r2SCAN gives Mn1 S8 Y6 (space group Fm3̄m) a largest spin magnetic moment in an atom-centered sphere of 4.38 μB.

r2SCAN predicts that Cr1 O6 Sr1 Te1 (space group P312) has a largest spin magnetic moment in an atom-centered sphere of 1.63 μB.